formula & space group & case & method & remark & result \\
\hline
TiMoSi₂ & Pmn2₁ & - & PET-OMat-S (machine-learned potential) & - & E_f -0.53 eV per atom \\
ZrTe₅ & - & 2D sheet & HSE06@PBE & doubtful: the k-points may have missed a band edge, or a crossing of bands & calculated E_LUMO − E_HOMO 0.188 eV \\
MgZn₄S₅ & R3m & - & PBE & - & K_0 66 GPa \\
Ba₂RuSnO₆ & Fm3̄m & - & LDA & - & mean atomic volume 13.0 Å³ per atom \\
Si₂CGe & P4̄m2 & - & PBEsol & - & lattice parameter along the a axis 3.426 Å; cell parameter along the c axis 5.083 Å \\
Al₄Ga₂Se₃S₃ & - & 2D sheet & r²SCAN & doubtful & CBM depth below vacuum 3.83 eV \\
PtCuAl & Ima2 & (010) facet, 6.5 Å thick film & PBE & - & surface energy γ 1.16 J m⁻² \\
Rb₃Na & Fm3̄m & - & rSCAN & - & D(E) averaged from about 0.4 eV below to about 0.4 eV above E_F 0.715 states/eV per atom \\
WMoS₃Se & P3m1 & - & GFN1-xTB (tight binding) & - & calculated largest spacing between adjacent energy levels near the Fermi level 0.651 eV; calculated E_LUMO − E_HOMO 0.651 eV \\
ZrSnS2Se2 & Pm & sheet, 1 layer & PBE+D3(BJ) & - & average nearest-neighbor distance 2.584 Å; z_max − z_min of the atomic positions 3.140 Å; lattice parameter along the a axis 3.674 Å; unit-cell parameter b 6.591 Å \\
NaIO₂F₂ & Cmcm & lead-for-sodium substitution (PbNa), 1 out of 4 & LDA & doubtful & total magnetization of the cell 0.333 Bohr magnetons; largest atomic spin magnetic moment 0.107 Bohr magnetons \\
Ag2Cu3Al5 & C2/m & - & PBE & - & mean atomic volume 15.6 Å³ per atom \\
SnSi₇C₈ & R3m & nitrogen-for-carbon substitution (NC) (site 7 of 8), x_N = 4.17% & PBEsol & doubtful & total magnetization of the cell 0.369 Bohr magnetons; largest atomic spin magnetic moment 0.034 Bohr magnetons \\
LiOH & P4/nmm & sheet, 4 layers & r²SCAN+D3(BJ) & - & CBM depth below vacuum 0.60 eV \\
GeHf4SnN8 & Pm & - & PBE & doubtful & harmonic mean of the directional hole effective masses 1.371 m0 \\
InAlN₂ & - & (112̄0)-oriented film, roughly 8 angstroms thick, using the ordered phase's crystallographic axes & PBE & - & E_vac − E_VBM 5.15 eV \\
TaNbO₅ & Pmc2₁ & - & PBEsol & - & lattice parameter along the a axis 3.548 Å; unit-cell parameter b 12.01 Å; cell parameter along the c axis 5.648 Å \\
Fe₃CoPdNi & Cm & (010) facet, 3.6 Å thick film & PET-OMat-S (machine-learned potential) & - & surface energy γ 2.15 J m⁻² \\
HfPtSe₄ & C2/m & - & PET-MAD-S 1.6+D3(BJ) (machine-learned potential) & - & K_0 31 GPa \\
In₂Al₃As₄Sb & R3m & - & PET-MAD-S 1.6 (machine-learned potential) & - & elastic modulus C44 26.59 GPa \\
L12 ZnPt₃ & - & (111) facet, 6.8 Å thick film & PET-OMat-S (machine-learned potential) & - & surface energy γ 1.41 J m⁻² \\
CoNiSi₄ & R3̄m & (112̄0) facet, 3.8 Å thick film & PBEsol & - & average nearest-neighbor distance 2.280 Å; slab thickness d between the centres of the outermost atoms 2.067 Å; shortest interatomic distance 2.266 Å \\
HfSnSi2O8 & I-4m2 & - & MACE-MPA-0 (machine-learned potential) & - & K_0 205 GPa \\
Pt2CuAl & P4/mmm & Ge substituting for Al, 1 in 8 & r²SCAN & - & substitution energy E_sub 1.82 eV \\
TaWMoN₃ & R3 & - & r²SCAN & - & lattice parameter along the a axis 5.008 Å; cell parameter along the c axis 8.573 Å \\
LaBa2TaO6 & C2/m & (010) surface, 6.1 Å film & PBEsol & - & CBM depth below vacuum 2.30 eV \\
CaF2-type CoSi₂ & - & (111) facet, 9.2 Å thick film & WC & doubtful: it includes the strain energy of another functional's geometry & surface energy γ 1.72 J m⁻² \\
smithsonite (ZnCO₃) & R3̄c & - & PBEsol & - & average ε_∞ 3.486 \\
Fe₃Ni₂ & R3̄m & (0001) facet, 4.1 Å thick film & LDA & - & D(E) averaged from about 0.2 eV below to about 0.2 eV above E_F 1.220 states/eV per atom; DOS spin polarization near E_F -71.47 %; largest atomic spin magnetic moment 2.744 Bohr magnetons \\
CdI2-type HfSe₂ & - & 2D sheet, thickness of 4 layers & PET-OMAD-S+D3(BJ) (machine-learned potential) & - & cleavage energy 0.76 J m⁻² \\
GeSb₂Se₂Te₂ & R3m & 2D sheet, thickness of 2 layers & rVV10 & - & cleavage energy 0.68 J m⁻² \\
Ga₁₂TeS₅Se₆ & P31m & - & PET-OMAD-S+D3(BJ) (machine-learned potential) & - & E_f -0.57 eV per atom \\